Computed values

Crystal	Symmetry	System	Functional	Remark	Result
neutral Ag atom interacting with a neutral Ta atom in vacuum	-	lowest electronic state found, head-on collision, vs. center-of-mass energy	scalar-relativistic ωB97M-V	not checked against measurements; lacks spin-orbit coupling, which matters here	distance of closest approach (at 1 eV) 2.103 Å; distance of closest approach (at 3 eV) 1.957 Å; distance of closest approach (at 10 eV) 1.713 Å; distance of closest approach (at 30 eV) 1.464 Å; distance of closest approach (at 100 eV) 1.193 Å
fluorinated α-Al2O3(0001) with 10.2 F/nm²	-	reaction Al* + 3 F* + 2 NH3(g) → Al vacancy + AlF3(NH3)2(g) at a top Al atom (originally bonded to 3 F and 3 O), rebuilt surface structure, A_cell = 1.37 nm²	rev-vdW-DF2//r²SCAN+rVV10	not checked against measurements; the starting site has a lower form; the surface has many rebuilt forms, and lower ones may exist	overall reaction energy per atom removed 1.48 eV
H-covered Si0.5Ge0.5(100) surface (2×1, 1 H on each dimer atom)	-	etch step (*Si)Si(OH)3 + H2O(g) → *SiH + Si(OH)4(g) (H2O breaking the last Si-Si back bond; once the site has reacted with 2 H2O), Si–O = 1.63/1.64/1.65 Å and Si–Si = 2.36 Å at the reacting Si before scission of its 2.36 Å bond, 1.22 nm² supercell	transition-state theory on RPBE//r²SCAN+rVV10	r2SCAN+rVV10 missed its lab check on barriers; one random arrangement of the alloy	log10 of the rate of crossing the barrier in s⁻¹ (from the gas at 1 Torr, per free site, 25 °C) -20.6; log10 of the rate of crossing the barrier in s⁻¹ (from the gas at 1 Torr, per free site, 250 °C) -11.1; log10 of the rate of crossing the barrier in s⁻¹ (from the gas at 1 Torr, per free site, 600 °C) -6.0
TiN	Fm-3m	randomly distributed H_N substitutional defects, 12% of N sites, equivalent to 5.8 per 100 total lattice sites	LDA on PBEsol geometries	-	density of states at the Fermi level 0.40 states/(eV atom)
O-vacancy defect in an a-Ga-Zn-O film composition of Ga:Zn = 2:1 (atomic)	-	number of atoms: 168, sample index: 1, Fermi level: CBM, reference: ½O2	HISS	a learned potential made the glass; not checked against measurements	lowest formation energy plus long-range migration barrier (charge +2) 6.25 eV
wurtzite-structure GaN containing 25 at.% calcium and 25 at.% silicon relative to total cations	-	zero stress, one Ga24Ca12Si12N48 special quasirandom structure (SQS), single-domain	r²SCAN+rVV10	not checked against measurements	elastic constant C11 242 GPa; elastic constant C12 121 GPa; elastic constant C13 106 GPa; elastic constant C33 257 GPa; elastic constant C44 76 GPa
the gas-phase dissociation As(tBu)Cl2 → AsCl2 + tBu	-	-	B2GP-PLYP-D3(BJ)//ωB97X-D3(BJ)	not checked against measurements	bond dissociation energy at 0 K 2.49 eV
the gas-phase dissociative electron attachment e⁻ + GaH3(PH3) → GaH2(PH3)⁻ + H	-	-	PBE0-D3(BJ)//ωB97X-D3(BJ)	not checked against measurements	thermochemical threshold energy at 0 K 2.33 eV